First-principles data

LaO6ScY2 (space group Cm), (010) slab, t_film = 3.7 Å / r2SCAN+D3(BJ) / electron affinity 1.18 eV
MgO3V (space group Cmcm), (010) slab, t_film = 20.3 Å / MS1 / electron affinity 3.49 eV
Ga5InSe3Te3, atomically thin sheet / r2SCAN+D3(BJ)-ATM (remark: doubtful) / electron affinity 3.47 eV
YCuS2 (space group Pnma), (100) surface, 6.6 Å film / SOGGA / electron affinity 3.32 eV
HfPt3S8 (space group C2/m), atomically thin sheet, 1 ML / r2SCAN / electron affinity 5.14 eV
O3Pb2 (space group P21/c), (001) slab, t_film = 7.2 Å / LDA / electron affinity 4.98 eV
GeIn2N4Zn (space group I-42m), (100) slab, t_film = 7.1 Å / HISS / electron affinity 6.14 eV
Ca2ClN (space group P63/mmc), (11-20) slab, t_film = 7.2 Å / HSE06 / electron affinity 1.53 eV
BaIn2Te4 (space group I422), (100) slab, t_film = 16.9 Å / PBEsol / electron affinity 4.30 eV
HgS2TeZn2 (space group Imm2), (100) slab, t_film = 8.0 Å / HISS+SOC (remark: doubtful: this k-mesh is coarse for a metal) / electron affinity 3.56 eV
CdI4V (space group C2/m), atomically thin sheet, layer count 2 / rVV10 / electron affinity 4.50 eV
Cd4S5Zn, slab model of the (010) surface, ≈10-Å-thick layer, film plane {110} in the underlying cubic frame, outermost S exchanged for Te / HSEsol / electron affinity 3.69 eV
BaGaIrO6 (space group P312), (11-20) slab, t_film = 10.4 Å / LDA / electron affinity 5.71 eV
InGaSSe (space group Pmn21), (100) surface, 5.8 Å film / HSE06 / electron affinity 4.81 eV
double perovskite O6SbScSr2 (space group P21/c), (010) slab, t_film = 5.7 Å / PBEsol / electron affinity 2.52 eV
Ag2SnTe3 (space group Cmc21), (110) slab, t_film = 20.2 Å / r2SCAN / electron affinity 4.52 eV
AuRbS2 (space group Cmcm), (100) slab, t_film = 14.2 Å / mBEEF / electron affinity 3.81 eV
MgCuP (space group P63mc), (11-20) surface, 11.8 Å film / rev-vdW-DF2 / electron affinity 3.33 eV
Ca2MgO3 (space group Immm), (001) surface, 9.8 Å film / r2SCAN+D3(BJ) / electron affinity 0.98 eV
FeO5Ti2 (space group Cmcm), (001) slab, t_film = 15.0 Å / HISS / electron affinity 2.76 eV
Ca4InSb (space group P4/mmm), (101) slab, t_film = 17.2 Å / r2SCAN+SOC / electron affinity 2.31 eV
CuF6NiSr (space group C2), (100) slab, t_film = 10.8 Å / PBEsol / electron affinity 5.94 eV
As2BaMg2 (space group I4/mmm), (100) slab, t_film = 4.3 Å / r2SCAN / electron affinity 2.27 eV
Ga2SSe2 (space group Cm), (010) slab, t_film = 11.3 Å / LDA / electron affinity 4.48 eV